Calculated properties

When TaNbCo6 (P-6m2) (-2.4% biaxial strain in the (0001) plane) is calculated with PET-MAD-S 1.6 (machine-learned potential), the strain energy is 21.67 meV/atom and the avg. in-plane stress (+ = tension) is -13.10 GPa. We ran SevenNet-l3i5 (machine-learned potential) on CoNiSi4 (R-3m) (+1% biaxial strain in (10-10), no Poisson relaxation) and found that its strain energy is 2.975 meV/atom and its avg. in-plane stress (+ = tension) is 3.572 GPa. We ran MACE-MPA-0 (machine-learned potential) on LaO8ScTa2 (Cm) (under biaxial strain of -1% in the (001) plane) and found that its strain energy is 1.986 meV/atom and its avg. in-plane stress (+ = tension) is -2.305 GPa. We ran rev-vdW-DF2 on S5Se3SnTaW2 (P3m1) (+2.4% biaxial strain in (0001), no Poisson relaxation) (remark: doubtful: it includes the strain energy of another functional's geometry) and found that its strain energy is 4.763 meV/atom. We ran Stillinger-Weber (force field) on HgSSeZn (R3m) (+3% biaxial strain in (0001), no Poisson relaxation) and found that its strain energy is 20.41 meV/atom and its avg. in-plane stress (+ = tension) is 4.413 GPa. We ran PET-MAD-S 1.6 (machine-learned potential) on MgO3Zn2 (Cmc21) (+3% biaxial strain in (001), no Poisson relaxation) and found that its strain energy is 20.20 meV/atom and its avg. in-plane stress (+ = tension) is 8.563 GPa. We ran DFT (LDA) on GeO4Si (Cmmm) (+1% strain applied along the [010] axis) (remark: doubtful: it includes the strain energy of another functional's geometry) and found that its strain energy is 4.110 meV/atom. When LuY2Ni3Sb3 (P3m1) (-1% uniaxial strain along [11-20]) is calculated with PET-MAD-S 1.6+D3(BJ) (machine-learned potential), the strain energy is 1.040 meV/atom and the applied uniaxial stress (σ > 0 for tension) is -1.579 GPa. We ran DFT (LDA) on tetragonal YOCl (P4/nmm) (+1.12% shear strain between [001] and [100]) and found that its strain energy is 0.221 meV/atom and its τ is 0.401 GPa. We ran DFT (r2SCAN) on HfZr3Nb2N6 (P3m1) (+1% biaxial strain in the (0001) plane) (remark: doubtful) and found that its strain energy is 3.243 meV/atom. We ran DFT (PBEsol) on Al4GaSb5 (Imm2) (under biaxial strain of -0.75% in the (010) plane) and found that its strain energy is 1.149 meV/atom and its avg. in-plane stress (+ = tension) is -0.823 GPa. We ran DFT (PBEsol) on Al2CS (P3m1) (-1.6% biaxial strain in the (11-20) plane) and found that its strain energy is 5.640 meV/atom and its avg. in-plane stress (+ = tension) is -3.471 GPa.